Computed values

crystal & space group & system & functional & remark & result \\
\hline
extra Pt atom on the surface of free-standing pentagonal monolayer PdSe2 & - & - & rev-vdW-DF2 & - & equilibrium charge state at midgap 0.00 e \\
reaction Co(iPr-amd)2* → Co(iPr-amd)* + iPr-amd* on Co/Si-terminated CoSi(100) precovered with 20.5 Co per nm² & - & 1.56 nm² cell, iPr-amd: N,N'-diisopropylacetamidinate & RPBE//rev-vdW-DF2 & may include the slab's own magnetism; only an estimate, as no saddle converged; may be bound too weakly, as this method favours another spin & activation energy from the adsorbed reactant 1.42 eV; TS energy vs. gas-phase reactant 0.93 eV \\
lanthanum interstitial in amorphous Ta40W35Si25 & - & optimized from starting points in the largest free-volume pockets, avg. over sites & RPBE on r²SCAN geometries & not checked against measurements; a learned potential made the glass; the glass settled further at some sites & heat of solution relative to bulk La 2.74 eV \\
aqueous [Co(C6H6NO6)(H2O)2]⁻ & - & distorted octahedral, quartet, ligand bound by 1 amine N and 3 carboxyl O; ligand, in any protonation state: nitrilotriacetate & ωB97M-V/SMD//B3LYP-D4 with no outer waters & - & IAO-derived charge on the cobalt atom 1.38 e; intrinsic atomic orbital charge on the nitrilotriacetate ligand -2.52 e; average net charge per water ligand from IAO population analysis 0.07 e; partial charge on the most positive H atom from intrinsic atomic orbital analysis 0.433 e; Co atomic spin density 2.76 \\
an antiparallel bilayer of GaSe-type AlSe on SnS2 in AbC BaaB stacking & - & sites lettered from the bottom, anions in capitals, strained to a common lattice & optB86b-vdW & not checked against measurements & VBM energy with the top-side vacuum level set to zero -5.990 eV; conduction band minimum relative to the top vacuum level -5.398 eV \\
a-InZnO (In:Zn = 1:2) & - & Zn atom (bonded to 4 O; 2.93 Å from the defect) at interstitial H (charge -1; as a hydroxyl; nearest metals Zn at 2.5 Å, In at 2.8 Å, Zn at 2.9 Å, Zn at 3.1 Å and In at 3.1 Å) & r²SCAN & such values missed their lab check; a learned potential made the glass; it may ionize in a larger cell; metals trap two of the electrons, and in HSE06 such forms are almost never as stable as charge +1; the sign means little, as η is near 1 & QCC C_Q for Zn-67 13.9 MHz; quadrupolar asymmetry parameter ηQ 0.90 \\
Mo substituting for Si at the coincidence interface of C54 TiSi2(001) with Si-terminated 3C-SiC(111) & - & substituting on the most open Si site, one solute atom per 0.59 nm², matched at 3:7 surface cells, rotated by 10.7°, SiC strained by 1.6% and 1%, with a the shortest axis and c the longest & r²SCAN & not checked against measurements; an idealized interface, with no sites tried inside the SiC & energy of the segregated solute minus that of the solute on a substitutional site in bulk TiSi2 -2.80 eV \\
baddeleyite (zirconium oxide) & - & Ga-Ti pair (GaZr–TiZr), charge 0, spin 1/2, about C1 symmetry, nucleus: O with 1 Ga at 1.99 Å and 3 Zr at 2.22 to 2.40 Å, 2.59 Å from the atom with the most spin & HSE & a lower, rearranged state exists & smallest-magnitude principal value of the ¹⁷O hyperfine tensor -0.54 MHz; oxygen-17 hyperfine interaction tensor eigenvalue with the middle absolute value -0.68 MHz; largest-magnitude principal value of the ¹⁷O hyperfine tensor -27.9 MHz; core contribution to the ¹⁷O Fermi contact term 7.52 MHz \\
cobalt metal (Co) & #194 & constant hydrostatic P = 8 GPa, tension ∥ [0001], other σij relaxed, σ and ε referenced to the state under P alone & GGA-PBEsol & past the first instability in PBEsol & volume change at 12.5% tensile strain 8.0 %; volume change at 15% tensile strain 9.8 %; volume change at 17.5% tensile strain 11.5 %; volume change at 20% tensile strain 13.3 %; volume change at 22.5% tensile strain 15.0 %; volume change at 25% tensile strain 16.8 % \\
gas-phase abstraction Ti(CH3)2Cp2 + H → Ti(CH2)(CH3)Cp2 + H2 & - & - & transition-state theory with Eckart tunneling on PBE0-D3(BJ)//ωB97X-D3(BJ) & not checked against measurements & log₁₀ of the rate coefficient in cm³ molecule⁻¹ s⁻¹ at 100 °C in the high-pressure limit -11.8; log₁₀ of the rate coefficient in cm³ molecule⁻¹ s⁻¹ at 200 °C in the high-pressure limit -11.5; log₁₀ of the rate coefficient in cm³ molecule⁻¹ s⁻¹ at 300 °C in the high-pressure limit -11.4; log₁₀ of the rate coefficient in cm³ molecule⁻¹ s⁻¹ at 400 °C in the high-pressure limit -11.2 \\
Si(100)-(2×1), with one NH2 and one H on each dimer, and every NH2 on the same side of the row & - & band of the N-C stretch of CH2 bonded to C and N (mixed with the C-C stretch of CH3 bonded to C; wag of NH2 bonded to Hf and Si; the lower in wavenumber of 2 such; one mode per cell) at the reacting site after the step N-H* + Hf(NEtMe)4 → N-Hf(NEtMe)3* + HNEtMe, 1.2 nm² cell & rev-vdW-DF2 & the product may have lower forms & average length of the bonds undergoing the stretching vibration 1.460 angstrom \\
β-Si3N4(0001) with mixed NH2 (6.0 per nm²) and NH (6.0 per nm²) termination & - & reaction N-SiH2(NHtBu)* + NH2 → N-SiH2(NH2)* + NHtBu (ligand's substitution by a radical; following N-H* + SiH2(NHtBu)2 → N-SiH2(NHtBu)* + tBuNH2; the grafted Si is bonded to one NH of the surface), 1.50 nm² surface cell & r²SCAN+rVV10 & not checked against measurements; the surface has already gained unpaired spins & reactant adsorption energy (negative if bound) -0.40 eV \\
a-GaZnO (Ga:Zn = 1:1) & - & O atom (bonded to 1 Ga and 3 Zn; 2.67 Å from the defect) at an O vacancy with one H 2.2 Å away (charge -1; as H on metal; the missing O was bonded to 2 Ga and 2 Zn; the metals nearest to the vacant site are Ga at 1.4 Å, Ga at 1.6 Å, Zn at 2.1 Å, Zn at 2.6 Å and Zn at 2.7 Å) & LAK on r²SCAN geometries & such values missed their lab check; a learned potential made the glass; metals trap two of the electrons & C_Q (e²qQ/h) of ¹⁷O 2.42 MHz \\
AlCl3* dissociation into AlCl2* and Cl* on Al-terminated Al3Ta(110) with 7.2 preadsorbed Br atoms per nm² & - & surface cell area 1.4 nm² & RPBE//rev-vdW-DF2 & the layer has a lower arrangement that the search missed; the surface itself rearranges; may include a further rebuilding of the surface; it binds differently on the clean surface & coverage-induced shift of the transition-state energy from its clean-surface value, both relative to the gas phase 1.88 eV \\
quartz (silicon dioxide) & #154 & Al-Hf pair (AlSi–HfSi), charge 0, spin 1/2, about C1 symmetry, nucleus: Si with 4 O at 1.60 to 1.62 Å, 4.75 Å from the atom with the most spin & r²SCAN on HSE06 geometries & HSE06, which gave the structure, may spread the hole too far; the isotropic part lacks core polarization & ²⁹Si Fermi contact term 1.00 MHz; b(²⁹Si) (A∥ = a + 2b) -0.12 MHz \\
gaseous YI2 & - & name: yttrium diiodide & binary-encounter-Bethe (BEB) theory on G0W0 levels//ωB97X-D3(BJ) & not checked against measurements & total electron impact ionisation cross-section at 50 eV 17.0 Å²; total electron impact ionisation cross-section at 70 eV 16.4 Å²; total electron impact ionisation cross-section at 100 eV 14.9 Å²; total electron impact ionisation cross-section at 200 eV 10.7 Å²; total electron impact ionisation cross-section at 500 eV 5.84 Å²; total electron impact ionisation cross-section at 1000 eV 3.44 Å² \\
a-InGaO (In:Ga = 1:5) & - & Ga atom (with a share of the trapped electrons; neighbours O at 1.90, 1.95 and 2.04 Å; nearest metal In at 2.66 Å; 2.61 Å from the defect) at interstitial H (charge -1; as a hydroxyl; nearest metals Ga at 2.4 Å, Ga at 2.6 Å, Ga at 2.7 Å, Ga at 2.7 Å and Ga at 2.8 Å) & HSE06 on r²SCAN geometries & such values missed their lab check; a learned potential made the glass; metals trap two of the electrons, and in HSE06 such forms are almost never as stable as charge +1 & C_Q(⁷¹Ga) -36.6 MHz; quadrupolar asymmetry parameter ηQ 0.35 \\
SiO2 layer on Si0.5Ge0.5(001) strained to match silicon in-plane & - & Si dangling bond (backed by two Si and one Ge, a centre of the Pb family) near the interface, 0.9 Å into the Si0.5Ge0.5 from interface 1, total charge -1, reaction: Si-H + H in a bond of the channel → bare Si + H2 & r²SCAN + transition-state theory with a kT/h prefactor & one path at one site in one model; the bonds that change differ from those named; the same calculation in HSE06 missed its lab check & log10 kf (kf in s⁻¹, ZPE-corrected) at 125 °C 4.0; log10 kf (kf in s⁻¹, ZPE-corrected) at 400 °C 7.9 \\
gas-phase DEA of GaCl2(hmds) releasing the bis(trimethylsilyl)amide anion and neutral GaCl2 & - & hmds: bis(trimethylsilyl)amido & PBE0-D3(BJ)//ωB97X-D3(BJ) & not checked against measurements & thermochemical threshold at 0 K 1.38 eV \\
osmium monosilicide (OsSi) & #221 & suspended (110)-oriented film, 0.83 nm in thickness,, number of atomic layers N = 4 & RPBE on rescaled r²SCAN geometries & this method missed its lab check on elements' work functions & work function 4.89 eV \\
carborundum (SiC) & #186 & cleavage along a (0001) plane decorated with H interstitials, 4H polytype, 6.1 H per nm² or 1 per 2 primitive cells of the plane, neutral cell, cut between atomic planes 1.89 Å apart, with Si outermost on one side and C on the other, with H in the crystal before cleaving & r²SCAN & - & Bader charge on H -0.07 e; shortest hydrogen-carbon distance 1.102 angstrom; sheet-normal dilatation 0.38 angstrom \\
clean monoclinic HfO2(001) surface & - & surface Hf atom (bonded to 6 O; 0.8 Å below the adsorbate-free surface's top heavy atom) beside intact adsorbed SiMe3Cl, adsorbed at a surface density of 0.95 × 10¹⁴ per cm² & r²SCAN ΔSCF on r²SCAN+rVV10 geometries & its lab check passed, but had no case like this; the surface is metastable, as it has a lower form; at best metastable, as a reacted form is lower; a bond of the surface opens; less sure for a transition metal in a compound & XPS chemical shift of Hf 4f7/2 from the substrate component -0.21 eV; initial-state component of the Hf 4f7/2 binding energy shift with respect to the substrate line -0.34 eV; screening component of the substrate-referenced hafnium 4f7/2 binding-energy shift 0.13 eV \\
sapphire (aluminium oxide) & - & Ge-Hf pair (GeAl–HfAl), energetically preferred configuration in each charge state & DD-r²SCAN & not checked against measurements & (2-/-) charge transition level above the VBM 8.20 eV; pressure derivative of the (-1/-2) level position above the valence-band maximum 31 meV/GPa; d[EC − ε(-1/-2)]/dP 19 meV/GPa \\
AlSc & #221 & Ta diffusing by the vacancy mechanism, substituting for Sc, as a complex with a vacant Sc site & optB86b-vdW on r²SCAN geometries & the same calculation in r2SCAN missed its lab check & extrinsic diffusion activation energy (fixed vacancy concentration) 1.60 eV \\